When the cesium nickel telluride Cs₂NiTe₂ (space group C2) is calculated with r2SCAN+rVV10, the cell volume per atom is 39.8 A^3/atom.